We ran r2SCAN+U+rVV10 on MgV₂I₆ (#12) and found that its E_exfol is 12.8 meV/Å^2, its energy cost per atom of exfoliating a layer is 62 meV per atom and its IE (monolayer) is 5.93 eV. We ran DD-RSH-CAM on a vacant F site (Va_F) in RbHfF₅ (#64) (at (x, y, z) = (0.14, 0.21, 0.29), Wyckoff 16g) and found that its (+/0) donor level above the valence band is 10.70 eV, its donor ionization energy (+/0) is 2.50 eV, its acceptor ionization energy (0/-) is 10.98 eV and its (0/-) acceptor level below the conduction band is 2.21 eV.